With r²SCAN+U shifted to the HSE06 gap, we obtain for CsCeMnO3 (Cmcm) a refractive index at 589 nm (along a) of 1.96, a refractive index at 589 nm (along b) of 1.83 and a refractive index at 589 nm (along c) of 1.92. With r2SCAN, we obtain for Sc2RhPd5 (Pbam) an electrons per atom (filled shells, Sc 3d) of 1.7, a band centre from the Fermi level (filled shells, Sc 3d) of -2.56 eV, an electrons per atom (filled shells, Rh 4d) of 8.4, a band centre from the Fermi level (filled shells, Rh 4d) of -2.03 eV, an electrons per atom (filled shells, Pd 4d) of 9.3 and a band centre from the Fermi level (filled shells, Pd 4d) of -2.89 eV. With r²SCAN+rVV10, we obtain for Rb2OsBr4F2 (C2/m) an electron mass (along b) of 31 m_e. Calculations on La3Y5S8 (R-3m) with r2SCAN yield a permittivity at 633 nm (ε1) of -5.0 and a permittivity at 633 nm (ε2) of 2.4. Calculations on the 121Sb Mössbauer spectrum of Ru2ZnSb (Fm-3m) with r2SCAN yield an isomer shift against InSb (Sb) of 3.68 mm/s and a quadrupole coupling (Sb) of 0.00 mm/s. With HSE06, we obtain for Sr2BiAlTe5 (Cmc21) a calculated least direct gap of 1.86 eV, a calculated band gap with spin-orbit coupling of 1.24 eV and a calculated least direct gap with spin-orbit coupling of 1.37 eV. Calculations on LaCoSiN (P4/nmm) with r2SCAN yield an electrons per atom (filled shells, La 5d) of 1.7, a band centre from the Fermi level (filled shells, La 5d) of -3.18 eV, an electrons per atom (filled shells, La 4f) of 0.2, a band centre from the Fermi level (filled shells, La 4f) of -2.43 eV, an electrons per atom (filled shells, Co 3d) of 8.0 and a band centre from the Fermi level (filled shells, Co 3d) of -1.88 eV. Calculations on MgMnO(PO4) (Cc) with r²SCAN+U shifted to the HSE06 gap yield an onset of direct absorption at 1 per μm of 3.62 eV, a calculated onset above band gap of 0.63 eV, an onset of direct absorption at 10 per μm of 4.28 eV, a direct absorption at 589 nm of 0.00 per μm and an efficiency of an ideal solar cell 0.5 μm thick by direct absorption of 0.8 %. With r2SCAN, we obtain for Ag2PS3 (P21/c) a mean Bader charge (Ag) of 0.46 e, a mean Bader charge (P) of 1.24 e and a mean Bader charge (S) of -0.72 e. With r2SCAN, we obtain for double half-Heusler Ti2FeNiSb2 (I-42d) an energy above hull of 0.0 meV/atom, a cohesive energy of 4.54 eV/atom, a density of 7.42 g/cm³ and a formation energy with spin-orbit coupling of -0.573 eV/atom. Calculations on BaCd2(PO4)2 (R-3) with r2SCAN yield an energy above hull of 17 meV/atom, a cohesive energy of 4.99 eV/atom and a density of 5.36 g/cm³. With r2SCAN, we obtain for VCo4Ni2 (P1) a calculated band gap of 0.00 eV.